Formula; Symmetry; Method; Reflectivity (450 nm) [%]; Reflectivity (550 nm) [%]; Reflectivity (633 nm) [%]; Reflectivity (650 nm) [%]
AlB₂Ru₅Ta₂; P4/mbm, no. 127; DFT (r2SCAN); 51; 51; 50; 50
Hf₂RhTa; P4/mmm, no. 123; DFT (r2SCAN); 45; 57; 61; 62
BiHf; Pmmn, no. 59; r²SCAN+rVV10; 46; 47; 46; 46
As₂CaLaRh₂; Imm2, no. 44; DFT (r2SCAN); 46; 54; 53; 52
La2MgIr3Ge4; P-4m2; DFT (r2SCAN); 39; 44; 48; 51
CuAu7Ga2Sb2; I4/mmm; DFT (r2SCAN); 68; 78; 80; 79
AgBi2SnSe4; P2/m; r²SCAN+rVV10; 62; 59; 57; 56
Ti2Ni2Sn; Cmmm; DFT (r2SCAN); 55; 52; 54; 54
L21 Fe₂SnTi; -; DFT (r2SCAN); 50; 44; 47; 48
MgPt₅Sb; P4/mmm, no. 123; DFT (r2SCAN); 67; 67; 66; 66
Ir₂SnY₂; C2/c, no. 15; DFT (r2SCAN); 45; 46; 47; 47
CuMg₆Pd₂; P3̄m1, no. 164; DFT (r2SCAN); 67; 67; 64; 64
Au₇Ge₂Sn₂; C2/m, no. 12; DFT (r2SCAN); 69; 75; 75; 75
Rh₂Si₃Y₃; Cmcm, no. 63; DFT (r2SCAN); 41; 44; 45; 45
CeSbN; P4/nmm; DFT (r2SCAN); 44; 54; 50; 49
CaAuGa5; P4/mmm; DFT (r2SCAN); 69; 71; 70; 70
AlAu₅Sr; I4̄m2, no. 119; DFT (r2SCAN); 56; 67; 64; 64
Co₂La₃N₃Si₂; I4/mmm, no. 139; DFT (r2SCAN); 31; 34; 36; 35
ScPd6Bi; P4/mmm; DFT (r2SCAN); 61; 59; 57; 57
Ni₁₂Si₃Ti; P4/mmm, no. 123; DFT (r2SCAN); 59; 64; 68; 68
Hf₆MoPd; I4/mmm, no. 139; DFT (r2SCAN); 54; 54; 54; 55
MnNi₄Pt₄; I4/mmm, no. 139; DFT (r2SCAN); 60; 61; 65; 66
LaAg2; Imma; DFT (r2SCAN); 47; 57; 65; 67
AuCLa₂Rh; P4/mmm, no. 123; DFT (r2SCAN); 49; 57; 52; 51
AuCaPd₃; Imma, no. 74; DFT (r2SCAN); 51; 57; 57; 57
AgCuY₂; P4/mmm, no. 123; DFT (r2SCAN); 37; 41; 50; 53
AuInLaPt; F4̄3m, no. 216; DFT (r2SCAN); 36; 53; 71; 74
ordered Mg₀.₅Zn₁.₅Hf; P4/mmm, no. 123; DFT (r2SCAN); 48; 50; 53; 53
AgAl₄Ca₂Zn₃; P4̄m2, no. 115; DFT (r2SCAN); 55; 56; 53; 54
Au₆InSr₁₂; Im3̄, no. 204; DFT (r2SCAN); 38; 59; 54; 52
PdRh₂; P3̄m1, no. 164; DFT (r2SCAN); 75; 80; 81; 81
ordered Y₂BiSb₀.₅As₀.₅; P2/m, no. 10; r²SCAN+rVV10; 38; 37; 38; 39